Calculated properties

Al5 As4 P1 (Cm, monoclinic)
functional: r²SCAN
mean distance from the Al site to its 4 nearest neighbours: 2.441 Å

AlGa7PAs7 (Cm)
functional: PBE
mean distance from the Al site to its 4 nearest neighbours: 2.476 Å

Al2 Se1 Te1 (Cm, monoclinic)
functional: PBE+D3(BJ)
mean distance from the Al site to its 4 nearest neighbours: 2.564 Å

Al6 As1 Sb5 (Cm, monoclinic)
functional: PBEsol
mean distance from the Al site to its 4 nearest neighbours: 2.637 Å

Al5 As2 P3 (Cm, monoclinic)
functional: PBEsol
mean distance from the Al site to its 4 nearest neighbours: 2.405 Å

AlGa3O6 (Cm)
functional: PBE
mean distance from the Al site to its 4 nearest neighbours: 1.803 Å

Al2 As1 P1 (C2, monoclinic)
functional: PBE
mean distance from the Al site to its 4 nearest neighbours: 2.432 Å

Al1 As1 In2 Sb2 (Pm, monoclinic)
functional: PBE
mean distance from the Al site to its 4 nearest neighbours: 2.670 Å